With r2SCAN, we obtain for Nb4VMo3 [Pmmm] an E_f of -0.09 eV per atom.
Calculations on monoclinic Sr₂Tc₂Si₂C [C2/m] with r2SCAN yield an electron occupation of the 4d subshell per technetium atom of 6.3, a Tc 4d-band center vs. EF (occupied states) of -2.54 eV, an electron occupation of the 3p subshell per silicon atom of 3.2, a Si 3p-band center vs. EF (occupied states) of -2.58 eV, an electron occupation of the 2p subshell per carbon atom of 3.2 and a C 2p-band center vs. EF (occupied states) of -3.45 eV.